Calculated properties

Compound  Case  Theory  Remark  Result
junction of two fcc Ir(111) electrodes with 27.8 O atoms per nm² between them  listed bottom first, close-packed rows parallel across the junction, the two leads twinned  RPBE  the same calculation in r2SCAN missed its lab check; an idealized interface  W$_{sep}$ at the weakest cut 0.78 J m-2
(557) grain boundary (Σ = 99, symmetric tilt about [1$\bar{1}$0]) in f.c.c. aluminum  -  DFT-PBEsol  not checked against measurements  separation work 1.67 J m-2
Σ7 (0001) twist grain boundary in hcp Zr  -  DFT-r2SCAN  not checked against measurements; r2SCAN puts another bulk phase lower  separation work 3.08 J m-2
Σ13 (510)[001] symmetric tilt grain boundary in CsCl-type NiAl  -  DFT-PBEsol  not checked against measurements  separation work 3.83 J m-2
Σ33(714)[11$\bar{2}$] symmetric tilt GB in bcc W  -  DFT-PBEsol  not checked against measurements  separation work 5.20 J m-2
Σ89 (13 3 0)[001] symmetric tilt grain boundary in bcc Mo  -  DFT-PBEsol  not checked against measurements  separation work 5.00 J m-2
Σ15 (5-12)[11-2] symmetric tilt grain boundary in fcc Cu  -  RPBE  not checked against measurements  separation work 1.98 J m-2
hcp Ru(10$\bar{1}$0)–O–Ru(10$\bar{1}$0) junction with 3.5 O atoms per nm²  sequence from the lowest layer up, close-packed atomic rows parallel to each other  DFT-r2SCAN  this method missed its lab check; an idealized interface  W$_{sep}$ at the weakest cut 4.90 J m-2